Calculated properties

Calculations on an ultrathin sheet of Hf₂ZrS₆ (hafnium zirconium sulfide) (strained +0.75% along both in-plane axes) with GLLB-SC (remark: doubtful) yield a conduction-band effective mass of 0.50 m_e. With DFT-r2SCAN, we obtain for copper monoxide in Cmce, orthorhombic (remark: doubtful: it includes the strain energy of another functional's geometry) an energy per atom referenced to the P4/nmm structure of -38.35 meV/atom. Calculations on an ultrathin sheet of ordered In₀.₇₅Ga₀.₂₅Te (strained +4.5% along both in-plane axes) with BLYP yield a conduction-band effective mass of 0.14 m_e. Calculations on ordered ZrSi₀.₅Ge₀.₅ in Immm, orthorhombic with vdW-DF-cx yield a DOS near EF (about ±0.2 eV) of 0.418 states/eV per atom and a Fermi-surface average of vF of 4.296 10⁵ m/s. Calculations on EuSrAsI in R3m, rhombohedral (strained +2.25% in shear between [11̄00] and [0001]) with HSEsol yield a computed band gap of 0.97 eV. Calculations on ordered Hf₀.₂₅Ti₀.₇₅N in C2/m, monoclinic (ε_biax = +4.5% in the (001) plane) with LDA (VWN) yield a DOS near EF (about ±0.2 eV) of 0.473 states/eV per atom. Calculations on In2AlAs2Sb in Imm2 (+0.75% shear strain between [010] and [001]) with PET-OMAD-S (machine-learned potential) yield an E(ε) − E(0) of 0.172 meV/atom and a stress in shear of 0.254 GPa. Calculations on Cr2NiP in I-4 with DFT-PBE yield a largest atomic spin magnetic moment of 0.000 μ_B.